First-principles data

θ-Al2O3 (space group C2/m) | PBE0@PBE | computed smallest direct gap: 7.279 eV; vs experimental value: Al2O3 (α, R-3c): band gap = 8.8 eV (300 K)
ordered PbTe0.5S0.5 (space group #123), (110)-oriented surface, 12.6 Å film | r²SCAN | ionization energy: 4.53 eV
baddeleyite-type HfO2 | GGA-PBEsol | formation energy: -3.63 eV per atom; vs experimental value: formation enthalpy = -1113 kJ/mol (monoclinic, 298 K)
CoCu (space group #187), (11-20)-oriented surface, 4.9 Å film | GGA-PBEsol | mean distance to the nearest neighbour: 2.349 Å | distance between the film's outermost nuclei: 3.639 Å | shortest distance between two atoms: 2.300 Å
LaGe2TaO8 (space group I-4m2) | r2SCAN+D3(BJ)-ATM (remark: doubtful) | hole mass (harmonic mean over directions): 0.850 m_e
2H-MoTe2 (space group P63/mmc), Cl substituting for Te, 1 in 16 | revTPSS | computed gap between filled and empty levels: 0.000 eV
MoNbS4, 2D sheet | DFT-LDA | computed band gap: 0.00 eV
HfSiC2 (space group #186), (11-20)-oriented surface, 5.0 Å film | PET-MAD-S 1.6 (machine-learned potential) | surface energy: 1.83 J/m²